First-principles data

* BaZn(BO3)F (P-6), O on F's site: r2SCAN with HSE06 band edges transition level above valence band (0/-1) 1.90 eV, transition level below conduction band (0/-1) 3.57 eV